Cd₂RbCsF₆ [#225], -2% [111] uniaxial strain by RPBE (remark: doubtful) → hole mass (harmonic mean over directions) 1.003 m_e
Zn₂MgO₃ [#156], under biaxial strain of -1.5% in the (101̄0) plane by PBE → hole mass (harmonic mean over directions) 0.787 m_e, energy relative to the unstrained cell 3.286 meV/atom, mean in-plane stress, positive in tension -2.644 GPa
PbTiBa₂O₆ [#99] by PBEsol+U (remark: doubtful) → hole mass (harmonic mean over directions) 1.153 m_e
ordered Sn₀.₁₂₅Si₀.₈₇₅C [#160], under biaxial strain of +1% in the (0001) plane, other dimensions fixed by GFN1-xTB (tight binding) → hole mass (harmonic mean over directions) 3.080 m_e
NbBiC₂ [#186] by PBE → hole mass (harmonic mean over directions) 0.432 m_e
demicheleite-(Br) (BiSBr) [Pnma] by r²SCAN+D4 → hole mass (harmonic mean over directions) 0.936 m_e
ordered Ga₀.₇₅Al₀.₂₅N [#38], +1% [010] uniaxial strain by PBEsol → hole mass (harmonic mean over directions) 0.451 m_e, energy relative to the unstrained cell 0.922 meV/atom, uniaxial stress, positive in tension 2.790 GPa
GeO₂ [#62] by PBE (remark: doubtful) → hole mass (harmonic mean over directions) 3.651 m_e
Zn₂CdMgO₄ [#38], under biaxial strain of -1.2% in the (001) plane by PBEsol+D3(BJ) → hole mass (harmonic mean over directions) 0.459 m_e
ordered AlSe₀.₅S₀.₅, two-dimensional (2D) nanosheet by LDA → hole mass (harmonic mean over directions) 2.695 m_e
NbNaO₃ [#160] by PBEsol (remark: doubtful) → hole mass (harmonic mean over directions) 1.655 m_e
Pb2WMoO8 [I-4], -1.5% biaxial strain in the (100) plane by optB88-vdW (remark: doubtful) → hole mass (harmonic mean over directions) 1.504 m_e
Zn₂CaP₂ [#164], under biaxial strain of -2% in the (0001) plane by PBEsol → hole mass (harmonic mean over directions) 0.220 m_e, energy relative to the unstrained cell 9.311 meV/atom, mean in-plane stress, positive in tension -4.011 GPa
GaLaSrO₄ [#107], uniaxial strain ∥ [110]: +2%, transverse dimensions constant by PBEsol (remark: doubtful) → hole mass (harmonic mean over directions) 2.377 m_e
CdSnO3 [Pnma], +0.75% uniaxial strain along [010] by PBE → hole mass (harmonic mean over directions) 2.082 m_e, energy relative to the unstrained cell 0.347 meV/atom, uniaxial stress, positive in tension 1.367 GPa
ZnHg₂Te₃ [#5] by PBE+D3(BJ) (remark: doubtful: the gap is so narrow that the bands may be inverted) → hole mass (harmonic mean over directions) 0.447 m_e